Q: What does DFT-r2SCAN give for Mg5Ti3O8(10-11) surface (space group #187) (remark: may be polar)?
A: The surface energy is 1.6 J/m².

Q: What does DFT-r2SCAN give for Be7C2N2(101) surface (space group #51) (remark: may be polar)?
A: The surface energy is 1.5 J/m².

Q: What does r2SCAN+rVV10 give for CaTbAlTe4(111) surface (space group #62)?
A: The surface energy is 0.6 J/m².

Task: estimate the DFT-r2SCAN result for the (102) surface of PtCu (space group P4/mmm).
Answer: surface energy 1.9 J/m²

Task: estimate the DFT-r2SCAN result for Ba3Si6O12N2(20-1) surface (space group #8) (remark: perhaps lowered by a distortion).
Answer: surface energy 0.9 J/m²

Q: What does r2SCAN+rVV10 give for NaIrSeS(10-13) surface (space group #156)?
A: The surface energy is 0.9 J/m².

Q: What does DFT-r2SCAN give for LaGa6(021) surface (space group #63)?
A: The surface energy is 0.8 J/m².

Task: estimate the DFT-r2SCAN result for the (211) surface of CrGa4 (space group Im-3m) (no spin).
Answer: surface energy 1.7 J/m²

Q: What does r2SCAN+rVV10 give for the (150) surface of Al4Sb2Te3 (space group Imm2)?
A: The surface energy is 0.6 J/m².

Q: What does DFT-r2SCAN give for CrSn6Ge6Te13(11-20) surface (space group #146)?
A: The surface energy is 0.2 J/m².

Task: estimate the r2SCAN+rVV10 result for the (101) surface of Mg5Te4S (space group I-4m2).
Answer: surface energy 0.6 J/m²

Q: What does DFT-r2SCAN give for the (01-11) surface of MgAl2Ge2 (space group P-3m1)?
A: The surface energy is 0.6 J/m².